At the DFT (r2SCAN) level, double perovskite NbScBa2O6 shows a magnetic moment per atom of 0.00 μB per atom.

According to r2SCAN+U, Na8Li9Fe4O16 (P1) has a ρ of 2.88 g cm⁻³ and an energy above the convex hull of competing phases of 57 meV/atom.

According to r2SCAN+U, scaled to measurement, magnesium antimonate (MgSb2O6) (P-31m, #162) has a Mn²⁺ luminescence energy from r2SCAN+U of 2.11 eV.

According to hybrid DFT (HSE06), ReBi16Lu15O48 (P1, #1) has a computed band gap of 1.27 eV.

At the DFT (r2SCAN) level, Al15RuC8 (P3m1, #156) shows a volume of 13.0 Å3/atom.

At the DFT (r2SCAN) level, Li3ZnCO7P (P21, #4) shows a volume of 10.2 Å3/atom.

According to r2SCAN, harmonic, PdMg4Sr (Pmma, #51) has a r2SCAN frequency of the lowest optical mode at Γ (negative values denote imaginary frequencies) of 73 cm-1, a r2SCAN frequency of the highest-lying Γ phonon before the LO-TO correction of 294 cm-1, a r2SCAN minimum phonon frequency ω_min over cell-doubling modes (< 0 if imaginary) of 42 cm-1, a frequency of the leading phonon instability in r²SCAN (negative, 0 if no mode is unstable) of 0 cm-1, a highest phonon frequency calculated with r2SCAN of 301 cm-1 and a mean vibrational frequency from the r²SCAN functional of 156 cm-1.

According to BEEF-vdW, on RPBE's structures, D03 triiron silicide (110) has an energy of adsorption Ead of oxygen at the BEEF-vdW level of -0.83 eV.

At the a search for surface states (r2SCAN) level, Zn3MoN4 (Pmn21) (remark: may differ on a face or cut of like energy) shows a computed extension of empty surface states into the gap from the conduction band edge of 0.06 eV, a computed intrusion of filled surface bands into the bulk gap of 0.18 eV and a computed portion of the bandgap spanned by surface states of 0.24 eV.

According to r2SCAN+U, GeVO4 (I41md, #109) has a Gibbs free energy of OH adsorption of 0.39 eV, an overpotential for water oxidation to O₂ of 1.51 V and a ΔG_O* − ΔG_OH* of 0.71 eV.

According to DFT (r2SCAN), MoTi2B2 (P4/mbm, #127) has a volume of 11.4 Å3/atom.

According to r2SCANh, Rb4YBi(IO3)10 (C2) has a computed band gap of 4.38 eV.